DFT results

r²SCAN gives a bromine atom occupying an arsenic lattice site in cubic indium arsenide [F-43m] (net charge +2 e) (remark: the host's gap nearly or wholly closes in this functional) an on-site force constant of Br (in any direction) of 2.0 eV/Å².